InSbSTe2, sheet, on the lattice of BiSbSTe2 | r²SCAN (remark: doubtful) | E_vac − E_CBM: 5.1 eV
Sb2S3, sheet | SCAN | E_vac − E_CBM: 5.2 eV
BiInSeTe2, sheet | HSE03 (remark: doubtful) | E_vac − E_CBM: 4.7 eV
Sn2SiGeSe8, 2D sheet, +4.8% biaxial strain in its plane | HSE06 | E_vac − E_CBM: 5.8 eV
GaS, 2D sheet, +6% uniaxial strain in its plane, at right angles to a shortest lattice vector, other dimensions held | PBE0@PBE | E_vac − E_CBM: 3.9 eV
BiSbTe3, 2D sheet | HSEsol (remark: doubtful) | E_vac − E_CBM: 4.3 eV
CdCl2, 2D sheet, +3% uniaxial strain in its plane, at right angles to a shortest lattice vector | GGA-PBEsol | E_vac − E_CBM: 4.0 eV
GeSSe, 2D sheet | GGA-PBE (remark: doubtful) | E_vac − E_CBM: 6.2 eV
PtSe2, 2D sheet | HSE06 | E_vac − E_CBM: 4.2 eV
SnSSe, 2D sheet | HSE06@PBE (remark: doubtful) | E_vac − E_CBM: 4.8 eV
InGaSe2, 2D sheet | HSE06@PBE (remark: doubtful) | E_vac − E_CBM: 4.2 eV
SnZnSSe, 2D sheet, +2% uniaxial strain in its plane, at right angles to a shortest lattice vector | PW91 (remark: doubtful) | E_vac − E_CBM: 4.7 eV
InGaSSe, 2D sheet | r²SCAN (remark: doubtful) | E_vac − E_CBM: 3.7 eV
Hf2ZrS6, 2D sheet | LDA | E_vac − E_CBM: 5.5 eV
WSSe, 2D sheet, +0.75% uniaxial strain along a shortest lattice vector | HSE06 (remark: doubtful) | E_vac − E_CBM: 3.2 eV
W2MoTe6, sheet | GGA-PBEsol | E_vac − E_CBM: 3.6 eV
ZnSiBr6, 2D sheet | GGA-PBE | E_vac − E_CBM: 4.5 eV
ZrSe2, 2D sheet | LDA | E_vac − E_CBM: 5.4 eV
HfSe2, 2D sheet | GGA-PBE | E_vac − E_CBM: 4.9 eV
InS, 2D sheet, +1.6% uniaxial strain in its plane, at right angles to a shortest lattice vector | PBE+D2 | E_vac − E_CBM: 4.7 eV
Si3C5, 2D sheet, +0.8% biaxial strain in its plane | HSE06@PBE (remark: doubtful) | E_vac − E_CBM: 3.7 eV
SnO, 2D sheet, on the lattice of PbO | GGA-PBE | E_vac − E_CBM: 2.7 eV
TlGaTe2, 2D sheet, +1.5% uniaxial strain in its plane, at right angles to a shortest lattice vector | GGA-PBE (remark: doubtful) | E_vac − E_CBM: 4.1 eV
WMoSe4, sheet | GGA-PBE | E_vac − E_CBM: 3.8 eV